First-principles data

compound; case; theory; remark; classical capture barrier from the configuration-coordinate curves (electron capture at charge +2) [eV]
m-hafnia; Hf self-interstitial, net spin 0 μB at charge +2 and 1 μB at charge +1; DFT-r2SCAN; "a lower electronic state was found; from an extrapolated curve; such barriers missed their lab check, and real ones can be far lower"; 0.05